{"formula": "alpha-quartz SiO2", "sg": "P3221", "case": "P on O's site, net spin 1 μB at charge +2 and 2 μB at charge +1, in a metastable form at charge +2", "xc": "r2SCAN", "remark": "it has rearranged away from the named sites; the spin is unsure; a lower electronic state was found; one vibration describes it poorly; such values missed their lab check", "effective phonon energy (charge +2, along the +2/+1 configuration coordinate) [meV]": 40, "Huang Rhys factor (charge +1, from the geometry of charge +2)": 160, "effective phonon energy (charge +1, along the +2/+1 configuration coordinate) [meV]": 16, "emission width at 0 K (electron capture at charge +2) [eV]": 0.65}
{"formula": "β-Ga2O3", "case": "N atom occupying an O lattice site, on the O site with 3 Ga neighbours at a mean 1.87 Å, net spin 1 μB at charge +2 and 0 μB at charge +1, in a metastable form at charge +2", "xc": "DD-r2SCAN", "remark": "such values missed their lab check", "effective phonon energy (charge +2, along the +2/+1 configuration coordinate) [meV]": 31, "relaxation energy (charge +1, from the geometry of charge +2) [eV]": 1.53, "Huang Rhys factor (charge +1, from the geometry of charge +2)": 37, "effective phonon energy (charge +1, along the +2/+1 configuration coordinate) [meV]": 37, "emission width at 0 K (electron capture at charge +2) [eV]": 0.60}